Computed values

ωB97M-V/SMD//B3LYP-D4 with no outer waters run on [Hf(C₂H₄NO₂)(OH)₂(H₂O)₃]⁺(aq), pentagonal bipyramidal, singlet, ligand bound by 1 amine N and 1 carboxyl O; ligand, in any protonation state: glycinate finished: intrinsic atomic orbital charge on Hf = 1.70 e, intrinsic atomic orbital charge on the glycinate ligand = -0.40 e, mean intrinsic atomic orbital charge per hydroxide ligand = -0.46 e, mean intrinsic atomic orbital charge per water ligand = 0.20 e, intrinsic atomic orbital charge on the most positive H = 0.444 e
ωB97M-V/SMD//B3LYP-D4 with no outer waters run on [Hf(C₂H₂O₃)(H₂O)₆]²⁺ complex in water, dodecahedral, singlet, ligand bound by 1 alcohol O and 1 carboxyl O; ligand, in any protonation state: glycolate finished: intrinsic atomic orbital charge on Hf = 1.78 e, intrinsic atomic orbital charge on the glycolate ligand = -1.08 e, mean intrinsic atomic orbital charge per water ligand = 0.22 e, intrinsic atomic orbital charge on the most positive H = 0.449 e